Computed values

Cd₂STe(11-20) surface (R3m), 6.5 Å thick by GGA-PBEsol -> VBM depth below vacuum 5.51 eV
Hf₄FeSi (hafnium iron silicide) (P4/mcc), (101) slab, 8.2 Å thick by r²SCAN -> surface energy per unit area 2.09 J/m^2